DFT results

With r²SCAN+rVV10 with HSE06 band edges, we obtain for tetragonal LuVO$_{4}$(100) covered by monoclinic Pt$_{6}$Si$_{5}$(001) (remark: this method failed a lab check: a barrier's change between two metals on one substrate) a Schottky barrier Φ$_{n}$ of 0.40 eV and a Schottky barrier Φ$_{p}$ of 4.02 eV.
With r²SCAN+rVV10 with HSE06 band edges, we obtain for P-3m1 ZrTe2(0001) on F-43m BN(110) (remark: this method failed a lab check: a barrier's change between two metals on one substrate) a Schottky barrier Φ$_{n}$ of 3.00 eV and a Schottky barrier Φ$_{p}$ of 2.79 eV.
Calculations on the a-Ba$_{0.6}$Ca$_{0.4}$O/GaN interface with r²SCAN with hybrid band edges (remark: a learned potential made the glass; this method failed a lab check: barrier for electrons) yield a conduction band offset (Ba0.6Ca0.4O relative to GaN) of 1.447 eV.
With r²SCAN with HSE06 band edges, we obtain for Ho on AlGaN2(10-10) (remark: this method failed its lab check; 4f levels left out) a Schottky barrier Φ$_{n}$ of 1.52 eV and a Schottky barrier Φ$_{p}$ of 2.66 eV.
Calculations on LaB6 on Ga2AsP(110) with r²SCAN with HSE06 band edges (remark: this method failed its lab check) yield a Schottky barrier Φ$_{n}$ of 0.95 eV and a Schottky barrier Φ$_{p}$ of 0.86 eV.
Calculations on the a-Al$_{0.7}$Sc$_{0.3}$O$_{1.29}$N$_{0.14}$/GaN interface with r²SCAN with hybrid band edges (remark: a learned potential made the glass; this method failed a lab check: barrier for electrons) yield a conduction band offset (Al$_{0.7}$Sc$_{0.3}$O$_{1.29}$N$_{0.14}$ relative to GaN) of 2.024 eV.
Calculations on the InGaAs$_{2}$(001)/TiSi interface with r²SCAN with HSE06 band edges (remark: this method failed a lab check: a barrier's change between two contacts on one III–V crystal; this method failed a lab check: a barrier's change between two nitrides or other such compounds on Si or Ge) yield a Schottky barrier Φ$_{n}$ of -0.13 eV and a Schottky barrier Φ$_{p}$ of 0.65 eV.
Calculations on the diamond(111)/Ti interface with r²SCAN with HSE06 band edges (remark: this method failed its lab check) yield a Schottky barrier Φ$_{n}$ of 4.11 eV and a Schottky barrier Φ$_{p}$ of 1.18 eV.
Calculations on the α-Ga$_{2}$O$_{3}$(0001)/Ru$_{2}$Si interface with r²SCAN with HSE06 band edges (remark: this method failed its lab check) yield a Schottky barrier Φ$_{n}$ of 0.93 eV and a Schottky barrier Φ$_{p}$ of 3.70 eV.
With r²SCAN+rVV10 with HSE06 band edges, we obtain for Au(001) on SnO2-ended BaSnO3(001) (cubic perovskite structure) a Schottky barrier Φ$_{n}$ of 0.70 eV.
With r²SCAN+rVV10 with HSE06 band edges, we obtain for the Mo(110)/paratellurite-structured TeO$_{2}$(101) interface (remark: the interface didn't stay intact) a Schottky barrier Φ$_{n}$ of 1.76 eV.
With r²SCAN+rVV10 with HSE06 band edges, we obtain for cubic KCl(100) covered by tetragonal Hf$_{2}$Si(001) (remark: this method failed a lab check: a barrier's change between two metals on one substrate) a Schottky barrier Φ$_{n}$ of 0.98 eV and a Schottky barrier Φ$_{p}$ of 5.62 eV.
Calculations on Pnma Co2Si(101) on P-6m2 InSe(0001) with r²SCAN+rVV10 with HSE06 band edges (remark: this method failed a lab check: a barrier's change between two metals on one substrate) yield a Schottky barrier Φ$_{n}$ of 0.52 eV and a Schottky barrier Φ$_{p}$ of 0.58 eV.
With r²SCAN with HSE06 band edges, we obtain for the Ge(001)/BeCo interface (remark: this method failed its lab check) a Schottky barrier Φ$_{n}$ of 0.61 eV and a Schottky barrier Φ$_{p}$ of 0.04 eV.
With r²SCAN+rVV10 with HSE06 band edges, we obtain for Cr(110) on CdF2(110) (fluorite structure) a Schottky barrier Φ$_{n}$ of -0.36 eV.
With r²SCAN+rVV10 with HSE06 band edges, we obtain for cubic RuSi(100) covered by cubic LaTe(100) (remark: this method failed a lab check: a barrier's change between two metals on one substrate) a Schottky barrier Φ$_{n}$ of 0.44 eV and a Schottky barrier Φ$_{p}$ of 0.26 eV.
Calculations on HfRh on 3C-SiC(001) with r²SCAN with HSE06 band edges (remark: this method failed its lab check) yield a Schottky barrier Φ$_{n}$ of 0.50 eV and a Schottky barrier Φ$_{p}$ of 1.72 eV.
With r²SCAN+rVV10 with HSE06 band edges, we obtain for the Ir(111)/orthorhombic perovskite-structured LaGaO$_{3}$(120) interface a Schottky barrier Φ$_{n}$ of 2.88 eV.
Calculations on the GaN(0001)/ScGe interface with r²SCAN with HSE06 band edges (remark: this method failed its lab check) yield a Schottky barrier Φ$_{n}$ of -0.45 eV and a Schottky barrier Φ$_{p}$ of 3.60 eV.
With r²SCAN with hybrid band edges, we obtain for the a-La$_{0.8}$Al$_{0.2}$O$_{1.5}$/InGaAs$_{2}$ interface (remark: a learned potential made the glass; this method failed its lab check) a conduction band offset (La$_{0.8}$Al$_{0.2}$O$_{1.5}$ relative to InGaAs$_{2}$) of 2.986 eV and a valence band offset (hole barrier) of 1.981 eV.
With r²SCAN+rVV10 with HSE06 band edges, we obtain for P4/mmm NbIr(100) on I-42d ZnSiAs2(110) (remark: this method failed a lab check: a barrier's change between two metals on one substrate) a Schottky barrier Φ$_{n}$ of 1.13 eV and a Schottky barrier Φ$_{p}$ of 0.56 eV.
Calculations on the AlP(001)/NiSi interface with r²SCAN with HSE06 band edges (remark: this method failed a lab check: a barrier's change between two contacts on one III–V crystal; this method failed a lab check: a barrier's change between two nitrides or other such compounds on Si or Ge) yield a Schottky barrier Φ$_{n}$ of 0.66 eV and a Schottky barrier Φ$_{p}$ of 1.60 eV.
Calculations on tetragonal ScVO$_{4}$(101) covered by γ′-Cu$_{3}$Al(100) with r²SCAN+rVV10 with HSE06 band edges (remark: this method failed a lab check: a barrier's change between two metals on one substrate) yield a Schottky barrier Φ$_{n}$ of 0.47 eV and a Schottky barrier Φ$_{p}$ of 3.66 eV.
With r²SCAN with HSE06 band edges, we obtain for the AlN(000$\bar{1}$)/NbB interface (remark: this method failed its lab check) a Schottky barrier Φ$_{n}$ of 2.07 eV and a Schottky barrier Φ$_{p}$ of 3.54 eV.
Calculations on the Cu(001)/paratellurite-structured TeO$_{2}$(101) interface with r²SCAN+rVV10 with HSE06 band edges yield a Schottky barrier Φ$_{n}$ of 1.57 eV.
With r²SCAN with HSE06 band edges, we obtain for the AlAs(001)/Pd$_{3}$Sn interface (remark: this method failed its lab check) a Schottky barrier Φ$_{n}$ of 0.86 eV and a Schottky barrier Φ$_{p}$ of 1.13 eV.
Calculations on ML GaSe on a Ta$_{2}$Se electrode with r²SCAN+rVV10 with HSE06 band edges (remark: this method failed a lab check: a barrier's change between two contacts, against spectra) yield a Schottky barrier Φ$_{n}$ of 0.519 eV and a Schottky barrier Φ$_{p}$ of 2.469 eV.
With r²SCAN with HSE06 band edges, we obtain for Tm on GaN(0001) (remark: this method failed its lab check; 4f levels left out) a Schottky barrier Φ$_{n}$ of 0.16 eV and a Schottky barrier Φ$_{p}$ of 2.99 eV.
With r²SCAN with HSE06 band edges, we obtain for the 6H-SiC(0001)/VNi$_{2}$Ga interface (remark: this method failed its lab check) a Schottky barrier Φ$_{n}$ of 0.72 eV and a Schottky barrier Φ$_{p}$ of 2.19 eV.
With r²SCAN with hybrid band edges, we obtain for amorphous ZnZrO3 on 4H-SiC (remark: a learned potential made the glass; this method failed a lab check: barrier for electrons) a conduction band offset (ZnZrO$_{3}$ relative to 4H-SiC) of 0.123 eV.
With r²SCAN with HSE06 band edges, we obtain for the H-terminated diamond(111)/TiP interface (remark: this method failed its lab check) a Schottky barrier Φ$_{n}$ of 4.81 eV and a Schottky barrier Φ$_{p}$ of 0.49 eV.
Calculations on In(101) on Al2O3(01−12) (corundum structure) with r²SCAN+rVV10 with HSE06 band edges yield a Schottky barrier Φ$_{n}$ of 3.60 eV.